Calculated properties

Q: What does r²SCAN+rVV10 give for As$_{2}$Sr$_{2}$Zn (space group Pmmn)?
A: The density is 4.85 g/cm^3, the formation energy with respect to competing phases is 6 meV atom⁻¹ and the cohesive energy E$_{c}$ is 3.49 eV atom⁻¹.

When Cs3Bi (Fm-3m) is measured, the density is 4.92 g/cm³ (β).
Q: What does r²SCAN+rVV10 give for tricesium bismuthide (space group Fm-3m)?
A: The density is 5.15 g/cm^3, the formation energy with respect to competing phases is -108 meV atom⁻¹ and the cohesive energy E$_{c}$ is 1.76 eV atom⁻¹.

Q: What does DFT-PBE give for Al$_{3}$Tc$_{2}$Th (space group P6/mmm)?
A: The density is 7.80 g/cm^3, the formation energy with respect to competing phases is 38 meV atom⁻¹, the cohesive energy E$_{c}$ is 5.45 eV atom⁻¹ and the density of states at the Fermi energy is 0.74 per eV per atom.

In the lab, Ni2B (tetragonal, I4/mcm) shows a density of 8.05 g/cm³ (theoretical density from lattice).
Q: What does DFT-r2SCAN give for dinickel boride (space group Fm-3m)?
A: The density is 7.62 g/cm^3, the formation energy with respect to competing phases is 38 meV atom⁻¹, the cohesive energy E$_{c}$ is 5.42 eV atom⁻¹ and the density of states at the Fermi energy is 0.40 per eV per atom.

Task: estimate the DFT-PBEsol result for Ga$_{3}$Mg$_{14}$Sr$_{2}$ (space group R-3m).
Answer: density 2.72 g/cm^3 and density of states at the Fermi energy 0.38 per eV per atom

Q: What does DFT-PBEsol give for SrLa4Ti4O15 (space group P321)?
A: The density is 6.20 g/cm^3.

When Ca3Ga2P4 (C2/c) is measured, the density is 3.174 g/cm³ (monoclinic, single crystal, 200 K, X-ray density).
Task: estimate the DFT-r2SCAN result for Ca$_{3}$Ga$_{2}$P$_{4}$ (space group C2/c).
Answer: density 3.18 g/cm^3, formation energy with respect to competing phases -3 meV atom⁻¹ and cohesive energy E$_{c}$ 3.88 eV atom⁻¹

Q: What does DFT-r2SCAN give for La$_{3}$N$_{6}$V$_{2}$ (space group I4/mmm)?
A: The density is 6.58 g/cm^3, the formation energy with respect to competing phases is -140 meV atom⁻¹, the cohesive energy E$_{c}$ is 6.07 eV atom⁻¹ and the density of states at the Fermi energy is 0.25 per eV per atom.

Q: What does r²SCAN+rVV10 give for Bi$_{2}$Na$_{3}$Y (space group Pmn2$_{1}$)?
A: The density is 5.46 g/cm^3, the formation energy with respect to competing phases is 67 meV atom⁻¹ and the cohesive energy E$_{c}$ is 2.78 eV atom⁻¹.

Task: estimate the DFT-r2SCAN result for AlRhSiTh (space group Cmcm).
Answer: density 8.40 g/cm^3, cohesive energy E$_{c}$ 5.86 eV atom⁻¹ and density of states at the Fermi energy 0.654 per eV per atom

Q: What does DFT-r2SCAN give for Cu$_{2}$HfP$_{2}$ (space group P-3m1)?
A: The density is 8.03 g/cm^3, the cohesive energy E$_{c}$ is 4.90 eV atom⁻¹ and the density of states at the Fermi energy is 0.102 per eV per atom.

Task: estimate the DFT-r2SCAN result for BiH$_{2}$LaNi (space group P6$_{3}$/mmc).
Answer: density 8.78 g/cm^3, formation energy with respect to competing phases 13 meV atom⁻¹, cohesive energy E$_{c}$ 3.72 eV atom⁻¹ and density of states at the Fermi energy 0.11 per eV per atom